H/Ge(100)-(2×1) with H-Ge-Ge-H dimers, etch step (*Ge)Ge(OH)3 + HF(g) → *GeH + GeF(OH)3(g) (HF breaking the last Ge-Ge back bond; once the site has reacted with 2 H2O), simulation cell of 1.28 nm² | HSE06-D3(BJ)//r2SCAN+rVV10 with a ωB97M-V cluster correction (remark: r2SCAN+rVV10 missed its lab check on barriers) | E_act (adsorbed reactants → TS) 2.12 eV | barrier height relative to the separated reactants 1.61 eV